Computed values

Compound; Symmetry; Case; Functional; H–O bond length at the defect [angstrom]; H...O separation between the hydrogen of the defect and the closest acceptor it points towards [angstrom]
HfZrO4; Pc; Sr on Hf's site next to interstitial H, polar orthorhombic phase, Hf and Zr in alternate (001) planes, charge -1, C1 symmetry; PBEsol at r2SCAN's lattice; 0.989; 1.887
monoclinic HfO2; P21/c; S on O's site next to interstitial H, charge +1, at a 3-fold site of O, C1 symmetry; HSE06 at r2SCAN's lattice; 0.971; 1.872
monoclinic Ga2O3; -; Mg–H defect pair (Mg_{Ga}–H_{i}), C1-symmetric defect at the 6-fold Ga site, q = 0; PBEsol at r2SCAN's lattice; 1.008; 1.753
InGaZnO4; P2/m; interstitial H, Ga and Zn ordered in rows, charge +1, C1 but nearly Cs symmetry; RPBE at r2SCAN's lattice; 0.977; 2.078